HSEsol gives Ta5Re (P4/mmm) a calculated VBM–CBM gap of 0.00 eV.